AlFeMnV (F-43m), Sn substituting for Al (Sn_Al), 1 of 8 replaced by DFT-PBEsol → lattice parameter a 5.715 angstrom, average bond length at the dopant site (8 nearest neighbors) 2.536 angstrom, volumetric strain based on volume per atom 1.504 %
Ir2La5O12 (C2/m), Sn substituting for Ir (SnIr), 1 of 4 replaced by DFT (r2SCAN) → lattice parameter a 12.94 angstrom, lattice parameter b 6.197 angstrom, cell length c 7.702 angstrom, average bond length at the dopant site (6 nearest neighbors) 2.078 angstrom, volumetric strain based on volume per atom 0.766 %
β-K2SO4-type dibarium silicate, Sr substituting for Ba (SrBa) (7-fold site), 1 of 8 replaced by DFT (r2SCAN) → lattice parameter a 7.480 angstrom, lattice parameter b 5.781 angstrom, cell length c 10.16 angstrom, average bond length at the dopant site (7 nearest neighbors) 2.644 angstrom, volumetric strain based on volume per atom -1.831 %
Bi5SbSe2Te7 (P1) by r2SCAN+D3(BJ) → lattice parameter a 4.311 angstrom, lattice parameter b 11.42 angstrom, cell length c 11.48 angstrom
PuGe3 (Pm-3m) by DFT-PBEsol (remark: not the ground state) → lattice parameter a 4.181 angstrom, density ρ 10.49 g/cm³, nearest-neighbor distance averaged over all atoms 2.957 angstrom, minimum atomic pair distance r_min 2.957 angstrom [experiment: a = 4.223 Å (cubic), density = 10.07 g/cm³ (AuCu3 type, X-ray)]
CoIr2Ge4, (110) slab, ca. 10 Å thick, in the ordered crystal's own setting by DFT-PBEsol → lattice parameter a 6.139 angstrom, lattice parameter b 6.145 angstrom, nearest-neighbor distance averaged over all atoms 2.319 angstrom, thickness between the outermost atoms 8.944 angstrom
PbAl2ZrO6 (P-3m1) by hybrid DFT (HSE06) → lattice parameter a 3.463 angstrom, cell length c 11.73 angstrom, density ρ 6.115 g/cm³, nearest-neighbor distance averaged over all atoms 1.925 angstrom, minimum atomic pair distance r_min 1.691 angstrom
UTcC2 (Pnma), N substituting for C (next to 2 Tc and 4 U), 6.25% N by DFT (r2SCAN) → lattice parameter a 5.592 angstrom, lattice parameter b 3.147 angstrom, cell length c 11.01 angstrom, average bond length at the dopant site (6 nearest neighbors) 2.326 angstrom, volumetric strain based on volume per atom -0.191 %
Nb5C2 (P-1) by DFT (r2SCAN) → lattice parameter a 5.478 angstrom, lattice parameter b 5.717 angstrom, cell length c 7.461 angstrom
SrVO2H (P4/mmm), Ni substituting for V, 1 in 8 by DFT (r2SCAN) → lattice parameter a 3.938 angstrom, cell length c 3.637 angstrom, average bond length at the dopant site (6 nearest neighbors) 1.939 angstrom, volumetric strain based on volume per atom -0.768 %
Sc2Ba2O5 (Pbam), Cs substituting for Ba (CsBa), 1 of 8 replaced by DFT (r2SCAN) → lattice parameter a 6.003 angstrom, lattice parameter b 11.92 angstrom, cell length c 4.003 angstrom, average bond length at the dopant site (8 nearest neighbors) 2.999 angstrom, volumetric strain based on volume per atom 1.753 %
fergusonite yttrium orthoniobate, Al substituting for Nb (AlNb), 1 of 4 replaced by DFT (r2SCAN) → lattice parameter a 7.076 angstrom, lattice parameter b 10.97 angstrom, cell length c 5.085 angstrom, average bond length at the dopant site (4 nearest neighbors) 1.802 angstrom, volumetric strain based on volume per atom -0.833 %
Ti2TaNb8, (001) film, about 12 Å thick (on the ordered crystal's own axes) by DFT-PBEsol → lattice parameter a 4.659 angstrom, lattice parameter b 13.30 angstrom, nearest-neighbor distance averaged over all atoms 2.696 angstrom, thickness between the outermost atoms 11.12 angstrom
Ir3MnLa2Si4 (C222), As substituting for Si (AsSi) (site 3 of 3), 1 of 12 replaced by DFT-PBEsol → lattice parameter a 5.864 angstrom, lattice parameter b 5.866 angstrom, cell length c 10.05 angstrom, average bond length at the dopant site (5 nearest neighbors) 2.495 angstrom, volumetric strain based on volume per atom 0.402 %
Mn2CoB2 (Cmmm), Al substituting for Co, 1 in 6 by DFT (r2SCAN) → lattice parameter a 2.935 angstrom, lattice parameter b 10.66 angstrom, cell length c 2.980 angstrom, average bond length at the dopant site (2 nearest neighbors) 2.240 angstrom, volumetric strain based on volume per atom 1.589 %
NbTa2Hf3C6 (P-3m1), Pb substituting for Hf (PbHf) (site 2 of 2), 1 of 9 replaced by DFT (r2SCAN) → lattice parameter a 3.222 angstrom, cell length c 15.98 angstrom, average bond length at the dopant site (6 nearest neighbors) 2.432 angstrom, volumetric strain based on volume per atom 1.838 %
ZnCaSbH (P3m1) by DFT (r2SCAN) → lattice parameter a 4.331 angstrom, cell length c 4.828 angstrom
Al5Ni3Co2 (P4/mmm) by DFT-PBEsol → lattice parameter a 2.825 angstrom, cell length c 14.47 angstrom
GaAgMg2Ba (I4mm) by DFT (r2SCAN) → lattice parameter a 4.757 angstrom, cell length c 11.61 angstrom
W2VCN2 (P-6m2), Zr substituting for W (Zr_W), 1 of 8 replaced by DFT (r2SCAN) → lattice parameter a 2.873 angstrom, cell length c 8.323 angstrom, average bond length at the dopant site (6 nearest neighbors) 2.247 angstrom, volumetric strain based on volume per atom 1.753 %
WRh6Sn (P4/mmm), Ta substituting for W, 1 in 4 by DFT (r2SCAN) → lattice parameter a 3.879 angstrom, cell length c 7.778 angstrom, average bond length at the dopant site (12 nearest neighbors) 2.719 angstrom, volumetric strain based on volume per atom 0.304 %
VCu3S3Te (R3m) by DFT (r2SCAN) → lattice parameter a 7.942 angstrom, cell length c 9.151 angstrom
BiZnAg (C2/m) by DFT-PBEsol → lattice parameter a 8.160 angstrom, lattice parameter b 4.579 angstrom, cell length c 7.898 angstrom
V4GeSe8 (F-43m), Ga substituting for Ge (Ga_Ge), 1 of 4 replaced by DFT (r2SCAN) → lattice parameter a 10.36 angstrom, average bond length at the dopant site (4 nearest neighbors) 2.468 angstrom, volumetric strain based on volume per atom -0.462 %